Calculated properties

Formula; Symmetry; System; Functional; Remark; Result
RbAgAlF6; C2; on the lattice of RbAgGaF6; DFT (PBEsol); doubtful: the average over energy may be far from the value at the Fermi level itself, and can even change the other way; DOS within ~0.2 eV of E_F 0.657 states/eV per atom
VHf2NbC4; Cmmm; using the VTa2NbC4 cell parameters; HSE06 hybrid DFT; -; DOS within ~0.2 eV of E_F 0.289 states/eV per atom
NiIn2; Fm-3m; -; vdW-DF3-opt1; -; "DOS within ~0.2 eV of E_F 0.434 states/eV per atom; mean magnitude of the group velocity on the Fermi surface 9.836 10⁵ m/s"
Ir4N; Pm-3m; on the lattice of Co4N; DFT (PBEsol); -; DOS within ~0.2 eV of E_F 0.840 states/eV per atom
ZrTiTa2Si2; P4mm; -; vdW-DF-cx; -; DOS within ~0.2 eV of E_F 0.472 states/eV per atom
Lu3C; Immm; on the lattice of Y3C; r2SCAN meta-GGA; -; "DOS within ~0.2 eV of E_F 1.154 states/eV per atom; mean magnitude of the group velocity on the Fermi surface 1.873 10⁵ m/s"
BaNiSn3; I4mm; -; r2SCAN+SOC; -; DOS within ~0.2 eV of E_F 0.355 states/eV per atom
SrPtMg2Si; I4mm; -; r2SCAN meta-GGA; -; "DOS within ~0.2 eV of E_F 0.362 states/eV per atom; Drude plasma energy ħω_p averaged over directions 4.501 eV; in-plane Drude plasma frequency 3.303 eV; c-axis Drude plasma frequency 6.243 eV; product of resistivity and electron mean free path, averaged over directions 18.42 10⁻¹⁶ Ω m²; basal-plane ρλ 29.33 10⁻¹⁶ Ω m²"